Calculated properties

[r2SCAN meta-GGA] GeSi3 (P-4m2), +3% biaxial strain in the (100) plane: atomic volume = 22 Å³/atom
[MACE-MPA-0+D3(BJ) (machine-learned potential)] tetragonal ordered Ga0.8Al0.2Sb (I-4m2): atomic volume = 29 Å³/atom